DD-r²SCAN run on α-aluminum oxide (R-3c), Rh in an interstitial position, net spin 1 μB at charge 0 and 0 μB at charge -1 (remark: one vibration describes it poorly; other motions may carry the capture; such barriers missed their lab check, and real ones can be far lower) finished: Marcus capture barrier (electron capture at charge 0) = 0.10 eV
rev-vdW-DF2 run on SiH3SiH2 adsorbed on Si-terminated tetragonal MoSi2(112) precovered with 4.0 N(CH3)2 per nm², 1.24 nm² cell (remark: this method missed its lab check on clean surfaces) finished: formation energy (against SiH4(g) and H2(g)) = -0.29 eV, change in adsorption energy from the clean surface (positive if weaker) = 0.62 eV
r²SCAN+rVV10 run on single Ga adatom on a free-standing h-BN monolayer containing a single B vacancy, where it lands, in a periodic sheet of 71 atoms finished: highest filled level relative to the vacuum (on the atom's side) = -5.89 eV, lowest empty level relative to the vacuum (on the atom's side) = -1.61 eV
r²SCAN-D4//ωB97X-D3(BJ) run on ionizing collision of an electron with a free GaCl2(NC4H8) molecule producing GaCl(NC4H8) + Cl⁺ + 2e, ligand: pyrrolidino (remark: not checked against measurements) finished: thermochemical threshold energy at 0 K = 17.33 eV
r²SCAN+rVV10 run on wurtzite AlN with Gd on 16.7% of the cation sites, (0001) film at +1% biaxial strain, one quasi-random Al40Gd8N48 cell, single domain (remark: this method missed its lab check) finished: piezoelectric constant d33,f of a clamped film (along its normal) = 6.21 pm/V
HSE run on InGaZnO4 (P2/m), Al on Zn's site next to a vacancy of O, with its cations ordered, on the O site with 3 In + 1 Zn neighbours at a mean 2.12 Å, net spin 0 μB at charge +3 and 1 μB at charge +2 (remark: one charge is never the lowest (negative U); the pair isn't bound at some charges) finished: mass-weighted displacement ΔQ between the charge states (+3/+2) = 3.52 amu^½ Å, largest displacement of an atom between the charge states (+3/+2) = 0.17 Å
harmonic transition-state theory on rev-vdW-DF2 run on reaction Mo((CH3)3CN)2(N(CH3)2)2* → Mo((CH3)3CN)(N(CH3)2)2* + (CH3)3CN* on Mo(111) (remark: this method missed its lab check on barriers) finished: log10 of the forward rate constant in s⁻¹ (200 °C) = 10.9, log10 of the forward rate constant in s⁻¹ (300 °C) = 11.2, log10 of the forward rate constant in s⁻¹ (400 °C) = 11.5, log10 of the backward rate constant in s⁻¹ (300 °C, per site at unit coverages) = -5.7, log10 of the reaction probability per collision from the gas (300 °C) = 0.0
a collision-limit estimate on CCSD(T)//PBE0-D3(BJ) run on gas-phase reaction V(NCO)4 → V(NCO)3 + NCO (remark: not checked against measurements; the program warned about an electronic state) finished: log10 of an upper bound on the high-pressure rate constant in s⁻¹ (200 °C) = -20.2, log10 of an upper bound on the high-pressure rate constant in s⁻¹ (300 °C) = -13.4, log10 of an upper bound on the high-pressure rate constant in s⁻¹ (400 °C) = -8.7
optB88-vdW//r²SCAN+rVV10 run on bare Si(100), with buckled dimers (p(2×2)), reaction SiH3Me → SiH2Me* + H* (SiH3Me = methylsilane), 1.18 nm² cell (remark: r2SCAN+rVV10 missed its lab check on barriers; a lower path may exist) finished: activation barrier (from the adsorbed state) = 0.40 eV, transition-state energy (relative to the separated reactants) = -0.21 eV
ωB97M-V/C-PCM//B3LYP-D4 run on oxidation of the Si-H bond in the SiGe cluster model Si(GeH3)3-H by aqueous peracetic acid, 3 further explicit waters, etchant at 1 mol/L, one-step oxidation (remark: this method missed its lab check; the change with temperature is unreliable; B3LYP-D4 and ωB97M-V disagree, so the saddle may be misplaced; probably too high, as this functional overestimates saddles with a long O-O bond) finished: log10 of the Eyring rate per bond in s⁻¹ (80 °C, 1 mol/L of etchant) = -11.8
r²SCAN run on Au (Fm-3m), Zn on Au's site at the top of the slip by 1/6[11-2] on (111) (remark: not checked against measurements) finished: segregation energy (on the site nearest the fault plane, negative if bound) = 0.003 eV, segregation energy (on the lowest site near the fault, negative if bound) = -0.006 eV, change in the fault energy per 1% of sites (estimated for a dilute random solution) = -1.6 mJ/m²
ωB97X-D3(BJ) run on gas-phase reaction Hf(MeCp)2(CH3)2 + SiH3NHSiH3 → Hf(N(SiH3)2)(MeCp)(CH3)2 + MeCpH, second reactant: a molecular model of an imide bridge; surface modeled: silicon nitride; MeCpH: 1-methylcyclopentadiene finished: activation entropy at 298 K and 1 bar (from separated reactants, singlet path) = -208.6 J/(mol K), zero-point contribution to the activation enthalpy (from separated reactants, singlet path) = -7.2 kJ/mol
HSE run on wurtzite ZnO (P63mc), Si on Zn's site next to a vacancy of Zn, in its lowest form at each charge (remark: not checked against measurements) finished: relaxation volume (charge +2, Fermi level at the valence band top) = 4.3 Å³, relaxation volume (charge +2, Fermi level at the conduction band bottom) = 9.5 Å³, slope of the formation energy with tensile biaxial strain in the (001) plane (charge +2, Fermi level at the valence band top) = -16 meV/%, slope of the formation energy with tensile strain under uniaxial stress along [100] (charge +2, Fermi level at the valence band top, minimum over orientations) = -13 meV/%, slope of the formation energy with tensile strain under uniaxial stress along [100] (charge +2, Fermi level at the valence band top, maximum over orientations) = 0 meV/%
ωB97M-V/SMD//B3LYP-D4 run on third transition state in the aqueous cleavage of the Si-N bond of Si(NH2)F2-NH2 (a cluster model of silicon nitride) by HF with H3O⁺, 3 further explicit waters, etchant at 1 mol/L, its parts already together, associative path; at this point: Si-O forms finished: Si-N Wiberg bond order (bond to the leaving group) = 0.54, intrinsic atomic orbital charge on the central Si = 2.02 e, intrinsic atomic orbital charge on the leaving N = -0.78 e, Si-O Wiberg bond order (forming bond) = 0.03
PBE0-D3(BJ)//ωB97X-D3(BJ) run on gas-phase dissociative electron attachment e⁻ + GaMe2(SiH3) → GaMe(SiH3) + CH3⁻ (remark: not checked against measurements) finished: thermochemical threshold energy at 0 K = 3.11 eV
r²SCAN run on one N atom replacing one O atom in amorphous In-Ga-Zn oxide (In:Ga:Zn atomic ratio 5:1:6), at an O site originally bonded to Zn at 2.02 Å, In at 2.14 Å, Zn at 2.24 Å, In at 2.36 Å (remark: a learned potential made the glass; not checked against measurements, and a related check on crystals missed; a single hole may be bound too weakly; one site in one model) finished: transition level below conduction band (+1/0) = -0.10 eV, transition level below conduction band (0/-1) = 0.21 eV, transition level above valence band (+1/0) = 1.23 eV, transition level above valence band (0/-1) = 0.92 eV
rev-vdW-DF2 run on CO2* on O-precovered Ir(111), 5.8 O nm⁻², 1.03 nm² cell finished: longest O-C bond length within the adsorbate = 1.18 Å
DD-RSH-CAM run on rutile stannic oxide (P42/mnm), Co in an interstitial position (remark: a lower state may be missing; this method missed its lab check on levels) finished: zero phonon line (electron capture at charge +3) = 2.57 eV, relaxation energy (electron capture at charge +3) = 1.05 eV, mean phonon energy (electron capture at charge +3) = 73 meV, lower bound on the Huang Rhys factor (electron capture at charge +3) = 14.3, classical barrier to nonradiative capture (electron capture at charge +3) = 0.55 eV, emission peak if radiative (electron capture at charge +3) = 1.52 eV
ωB97M-V//ωB97X-D3(BJ) run on the gas-phase protolysis TiI4 + H2O2 → Ti(OOH)I3 + HI finished: Eckart tunneling factor at the highest transition state (100 °C) = 1.2, Eckart tunneling factor at the highest transition state (200 °C) = 1.1, Eckart tunneling factor at the highest transition state (300 °C) = 1.1, Eckart tunneling factor at the highest transition state (400 °C) = 1.1
transition-state theory on optB88-vdW//r²SCAN+rVV10 run on amorphous Ta2O5 film surface with an areal OH density of 4.7/nm², reaction OH* + Hacac → acac* + H2O (Hacac = acetylacetone (enol)), 1.27 nm² cell, gas at 10 Pa (remark: r2SCAN+rVV10 missed its lab check on sticking probabilities; one patch of a glass that a learned potential made; the slab has a lower form) finished: log10 of the net rate per site in s⁻¹, ignoring competing reactions (150 °C) = 4.4, log10 of the net rate per site in s⁻¹, ignoring competing reactions (250 °C) = 4.4, log10 of the net rate per site in s⁻¹, ignoring competing reactions (350 °C) = 4.3, log10 of the net rate per site in s⁻¹, ignoring competing reactions (450 °C) = 4.3
ωB97M-V/SMD//B3LYP-D4 run on second transition state in the aqueous cleavage of the Al-N bond of [Al(OH)3-NH2]⁻ (a cluster model of AlN in an alkali) by HF, 3 further explicit waters, etchant at 1 mol/L, a path on which the metal first binds the new group; at this point: Al-N breaks finished: Al-N Wiberg bond order (bond to the leaving group) = 0.09, intrinsic atomic orbital charge on the central Al = 1.51 e, intrinsic atomic orbital charge on the leaving N = -0.85 e
LAK on r²SCAN geometries run on amorphous In-Ga-Zn oxide (In:Ga:Zn = 1:3:6), In atom (bonded to 5 O; 3.66 Å from the defect) at an O vacancy (charge 0; the missing O was bonded to 1 In, 1 Ga and 1 Zn; nearest metals Ga at 1.7 Å, In at 1.8 Å, Zn at 2.5 Å, Zn at 3.3 Å and Zn at 3.5 Å) (remark: such values missed their lab check, which had only other elements; a learned potential made the glass) finished: quadrupole coupling C_Q of ¹¹⁵In = 214 MHz
harmonic transition-state theory on r²SCAN+rVV10//rev-vdW-DF2 run on SiI3OC(CH3)(CHC(CH3)(O))_ad → acac_ad + SiI3_ad on RhSi(011) (MnP prototype, Si termination, b < a < c), acac: acetylacetonate (remark: the same calculation in rev-vdW-DF2 missed its lab check on barriers; a lower, chelated state may have been missed; only an estimate, as no saddle converged; a reactant or product has no intact minimum; further bonds break past the saddle) finished: log10 of the forward rate constant in s⁻¹ (200 °C) = 4.9, log10 of the forward rate constant in s⁻¹ (300 °C) = 6.2, log10 of the forward rate constant in s⁻¹ (400 °C) = 7.1
r²SCAN run on amorphous In-Ga-Zn oxide (In:Ga:Zn = 2:1:3), In atom (neighbours O at 2.10, 2.12, 2.16, 2.26 and 2.31 Å; nearest metal Ga at 3.10 Å; 2.56 Å from the defect) at interstitial H (charge +1; as a hydroxyl; nearest metals Ga at 2.4 Å, In at 2.6 Å, In at 2.7 Å, In at 2.8 Å and In at 3.1 Å) (remark: such values missed their lab check, which had only other elements; a learned potential made the glass) finished: quadrupole coupling C_Q of ¹¹⁵In = 290 MHz, field-gradient asymmetry η = 0.71